First-principles data

At the DFT-r2SCAN level, Be$_2$PN$_3$ (Cmc2$_1$, #36) shows a phonon cutoff frequency of 1200 cm^-1, a zone-center wavenumber ν$_{LO}$ of the highest longitudinal mode of 1200 cm^-1, an average phonon wavenumber of 654 cm^-1, a Debye temp. (from avg. phonon frequency) of 1255 K, a widest gap in the phonon density of states of 12 cm^-1 and a zero-point energy (ZPE) of 121.7 meV/atom.

At the DFT-r2SCAN level, ZnC$_4$O$_4$·2H$_2$O (C2/c, #15) shows a phonon cutoff frequency of 3565 cm^-1, a zone-center wavenumber ν$_{LO}$ of the highest longitudinal mode of 3565 cm^-1, an average phonon wavenumber of 874 cm^-1, a Debye temp. (from avg. phonon frequency) of 1677 K, a widest gap in the phonon density of states of 1158 cm^-1 and a zero-point energy (ZPE) of 162.6 meV/atom.